DFT results

| Crystal | Case | Method | Remark | Charge state with minimum formation energy at the GaN VBM [e] | q(EF = E_CBM), GaN [e] |
|---|---|---|---|---|---|
| an N vacancy near the interface of SiO2 on the polar faces of GaN | 1.3 Å into the GaN from interface 1, the Ga face, (0001), of GaN against SiO2, at a site bonded to 4 Ga | r2SCAN | one site in one model; shallow levels aren't counted; the defect moves or rebonds away from this site; includes a wider rearrangement of the stack | 3 | 0.00 |